Within DFT (PBEsol), ordered Sn₀.₅Ge₂Si₀.₅N₄ [Pm] (under +1.8% shear between [100] and [010]) is found to have an energy relative to the unstrained cell of 0.661 meV/atom and a shear stress of 0.915 GPa.

ordered Ba₀.₂₅Sr₀.₇₅ZrO₃ [P4̄2m] (under biaxial strain of -0.5% in the (001) plane) was studied in PET-OMAD-S (machine-learned potential), where its energy relative to the unstrained cell equals 0.605 meV/atom and its mean in-plane stress, positive in tension equals -1.395 GPa.

PdSn₃ [Pmmn] (under biaxial strain of -0.5% in the (001) plane) was studied in MACE-MPA-0 (machine-learned potential), where its energy relative to the unstrained cell equals 0.231 meV/atom and its mean in-plane stress, positive in tension equals -0.315 GPa.

In₂GaBNP₃ [P1] (under biaxial strain of -1% in the (010) plane) was studied in SevenNet-0+D3(BJ) (machine-learned potential), where its energy relative to the unstrained cell equals 1.246 meV/atom and its mean in-plane stress, positive in tension equals -1.135 GPa.

Within DFT (PBEsol), cadmoselite (CdSe) (under +6.75% shear between [112̄0] and [0001]) is found to have an energy relative to the unstrained cell of 5.130 meV/atom and a shear stress of 0.868 GPa.

CdAl₂SnO₆ [P3̄m1] (under biaxial strain of +2% in the (0001) plane) was studied in r2SCAN+D3(BJ), where its energy relative to the unstrained cell equals 3.791 meV/atom.

ordered InAs₀.₃₇₅Sb₀.₆₂₅ [C222] (ε_[100] = -0.8%, uniaxial) was studied in DFT (PBEsol) (remark: doubtful), where its energy relative to the unstrained cell equals 0.476 meV/atom.

La₂Fe₂CoPtB₄ [C222] (ε_[001] = +1.5%, uniaxial) was studied in PET-MAD-S 1.6 (machine-learned potential), where its energy relative to the unstrained cell equals 2.157 meV/atom and its uniaxial stress, positive in tension equals 3.238 GPa.

CuAuBi2Te6 [Cm] (+2.4% uniaxial strain along [001]) was studied in r2SCAN meta-GGA, where its energy relative to the unstrained cell equals 2.855 meV/atom and its uniaxial stress, positive in tension equals 1.107 GPa.

Within DFT (PBEsol), HfSiSe [P4/nmm] (under biaxial strain of -1% in the (100) plane) is found to have an energy relative to the unstrained cell of 2.366 meV/atom and a mean in-plane stress, positive in tension of -2.414 GPa.

Ta2SnO6 [C2/c] (+2% uniaxial strain along [010], other dimensions held) was studied in PET-OMAD-S+D3(BJ) (machine-learned potential), where its energy relative to the unstrained cell equals 3.279 meV/atom and its uniaxial stress, positive in tension equals 4.101 GPa.

Within MEAM (force field), TiCo [Pm-3m] (-1% biaxial strain in the (110) plane) is found to have an energy relative to the unstrained cell of 2.990 meV/atom and a mean in-plane stress, positive in tension of -3.919 GPa.

Nb2C [P-3m1] (+2% biaxial strain in the (11-20) plane) was studied in MACE-MPA-0 (machine-learned potential), where its energy relative to the unstrained cell equals 12.91 meV/atom and its mean in-plane stress, positive in tension equals 7.058 GPa.

Mg₂GeO₄ [I4̄2d] (under biaxial strain of +1.5% in the (001) plane) was studied in rigid-ion Morse (force field), where its energy relative to the unstrained cell equals 0.962 meV/atom and its mean in-plane stress, positive in tension equals 0.896 GPa.

Sn2Ge3Se2Te3 [Imm2] (+3% uniaxial strain along [001], other dimensions held) was studied in r2SCAN meta-GGA, where its energy relative to the unstrained cell equals 2.677 meV/atom and its uniaxial stress, positive in tension equals 0.961 GPa.

Nb4MoSi3C8 [P3m1] (+0.8% biaxial strain in the (0001) plane) was studied in r2SCAN meta-GGA, where its energy relative to the unstrained cell equals 1.737 meV/atom and its mean in-plane stress, positive in tension equals 2.939 GPa.